First-principles data

PBEsol on r²SCAN geometries predicts that titanium-site iron in Si₂Ti (Cmcm, no. 63) (rich limits set by the pure elements or spontaneous vacancies, ignoring other compounds) (remark: not checked against measurements) has a heat of solution of bulk iron at the Ti-rich limit of 2.45 eV and a heat of solution of bulk iron at the Si-rich limit of 0.44 eV.
PBEsol on r²SCAN geometries predicts that silicon-site tin in Pd₂Si (P6̄2m, no. 189) (the lowest of the inequivalent sites, rich limits set by the pure elements or spontaneous vacancies, ignoring other compounds) (remark: not checked against measurements) has a heat of solution of bulk tin at the Pd-rich limit of -1.63 eV and a heat of solution of bulk tin at the Si-rich limit of 0.66 eV.